{"compound": "Ag₂InGaSeTe₃", "space_group": "P1", "system": "external pressure of 6 GPa", "method": "DFT-PBEsol", "volume per atom [A^3/atom]": 25}